Computed values

| formula | system | functional | remark | initial-state Ga 1s binding-energy shift (relative to its element's mean in the defect-free film) [eV] | initial-state Ga 1s binding-energy shift (relative to the same atom without the defect) [eV] |
|---|---|---|---|---|---|
| InGaZnO$_4$ (amorphous, quench rate = 3 K/ps) | Ga atom (bonded to 4 O; 2.78 Å from the defect) at an O vacancy holding one H (charge -1; as H on metal; the missing O was bonded to 1 In, 1 Ga and 1 Zn; nearest metals In at 1.7 Å, Ga at 1.8 Å, Zn at 2.1 Å, Zn at 2.8 Å and Ga at 3.1 Å) | r2SCAN | not checked against measurements; a learned potential made the glass; metals trap two of the electrons, and in HSE06 such forms are almost never as stable as charge +1; without the cell's charged background, about 0.2 eV higher per unit of positive charge; with the core hole its sign may differ | 0.23 | -0.04 |